First-principles data

Within transition-state theory on r²SCAN+rVV10, the reaction [C6H5S]* + Mo(CO)6 → [C6H5S]Mo(CO)5* + CO at a full inhibitor layer of benzenethiol (bound by PhSH → C6H5S* + ½ H2; 2.8 per nm²), less one molecule per cell, on bare TiN(100) (1.78 nm² cell, gas at 10 Pa) (remark: not checked against measurements; its electronic state is in doubt; with estimated vibrations) is found to have an Arrhenius Ea of the reaction from the adsorbed state at 250 °C of 1.34 eV, a log10 of the pre-exponential factor for the reaction from the adsorbed state in s⁻¹ at 250 °C of 13.1 and a log10 of the forward rate constant from the adsorbed state (s⁻¹) at 250 °C of 0.2.
The reaction O-H* + ZnEt2 → O-ZnEt* + C2H6 (ZnEt2 = diethylzinc) at a full inhibitor layer of butanethiol (bound by BuSH + OH* → C4H9S* + H2O; 3.3 per nm²) on amorphous HfO2 with 6.7 OH per nm² (1.19 nm² cell, gas at 10 Pa) was studied in transition-state theory on HSE06-D3(BJ)//r²SCAN+rVV10 (remark: not checked against measurements; one patch of a glass that a learned potential made; with estimated vibrations), where its Arrhenius Ea of the reaction from the adsorbed state at 250 °C equals 0.45 eV, its log10 of the forward rate constant from the adsorbed state (s⁻¹) at 250 °C equals 8.8, its log10(k_rev/s⁻¹) at 250 °C equals -0.4 and its log10 of the reactive sticking coefficient at 250 °C equals -3.1.
Within transition-state theory on ωB97M-V//r²SCAN+rVV10, the reaction Hf(NEtMe)4 → Hf(NEtMe)3* + NEtMe* (opening one of the surface's Si-O bonds; Hf(NEtMe)4 = tetrakis(ethylmethylamido)hafnium) on amorphous SiO2 with 4.1 Si-CH3 groups/nm² (1.45 nm² periodic slab, gas held at 10 Pa) (remark: r2SCAN+rVV10 missed its lab check on sticking probabilities; a lower path may exist; may include the release of crowding strain; one patch of a glass that a learned potential made; the saddle covers only part of the step; the slab may have a lower form) is found to have an Arrhenius Ea of the reaction from the adsorbed state at 250 °C of 1.55 eV, a log10 of the forward rate constant from the adsorbed state (s⁻¹) at 250 °C of -7.8, a log10(k_rev/s⁻¹) at 250 °C of -3.0 and a log10 of the reactive sticking coefficient at 250 °C of -18.6.
Within transition-state theory on r²SCAN+rVV10, the reaction [CHO2]* + Ru(tmm)(CO)3 → [CHO2]Ru(tmm)(CO)2* + CO (Ru(tmm)(CO)3 = tricarbonyl(trimethylenemethane)ruthenium) at a full inhibitor layer of HCOOH (bound by HCOOH → CHO2* + ½ H2; 6.7 per nm²), less one molecule per cell, on pristine Cu(111) (1.48 nm² periodic slab, gas held at 10 Pa) (remark: not checked against measurements; with estimated vibrations) is found to have an Arrhenius Ea of the reaction from the adsorbed state at 250 °C of 1.51 eV, a log10 of the pre-exponential factor for the reaction from the adsorbed state in s⁻¹ at 250 °C of 12.6, a log10 of the forward rate constant from the adsorbed state (s⁻¹) at 250 °C of -2.0, a log10(k_rev/s⁻¹) at 250 °C of 4.5, a −kB d ln k_des/d(1/T) of the gaseous product at 250 °C of 1.04 eV and a log10(A_des / s⁻¹) for the gaseous product at 250 °C of 14.5.